First-principles data

| formula | case | theory | transition level above valence band (0/-1) [eV] | transition level below conduction band (0/-1) [eV] | transition level above valence band (-1/-2) [eV] | transition level below conduction band (-1/-2) [eV] |
|---|---|---|---|---|---|---|
| 2H-WS2 | Ti_W center | HSE06 | 0.30 | 1.29 | 0.90 | 0.68 |